Computed values

Within ωB97X-D3(BJ), gaseous PhCOOH (name: benzoic acid) is found to have a Hirshfeld partial charge on the OH unit of 0.02 e, a min. Hirshfeld charge, single C atom (no C–H bond) of -0.03 e, a highest Hirshfeld charge among C atoms not bonded to H of 0.20 e, a net Hirshfeld charge on the oxygen atom carrying no hydrogen atoms of -0.29 e, a least positive Hirshfeld partial charge among the CH groups of 0.01 e and a most positive CH group charge (Hirshfeld) of 0.03 e.